At the HSE06 level, SrCuZnGaS4 [P3_1] shows a computed VBM–CBM gap of 2.88 eV.